According to DFT-PBE, TiAs in P63/mmc (-0.5% uniaxial strain along [1-100]) has a unit cell dimension a of 3.641 Å, a unit-cell parameter c of 12.12 Å, a mass density of 5.843 g/cm^3, a mean nearest-neighbour (NN) spacing of 2.566 Å, a shortest Ti–neighbor distance in the first coordination shell of 2.538 Å and a maximum distance from Ti to its first-shell neighbors of 2.650 Å. When unstrained TiAs (B_i, P63/mmc) is measured, a = 3.64, c = 12.05 Å.
According to DFT-PBE, hcp Cd in P63/mmc, no. 194 (ε_[11-20] = +1.5%, uniaxial) has a lowest optical phonon frequency at Γ (imaginary shown as negative) of 40.71 cm⁻¹.
According to DFT (LDA), rock-salt ZrN in Fm-3m, no. 225 has a density of electronic states g(E) within roughly 0.2 eV on either side of the Fermi level of 0.314 states/eV per atom and a Fermi velocity averaged over the Fermi surface of 10.72 10⁵ m/s.
According to PET-OMat-S (machine-learned potential), Co2Ag3Al in P2/m, no. 10 has a volume of 14.9 A^3/atom.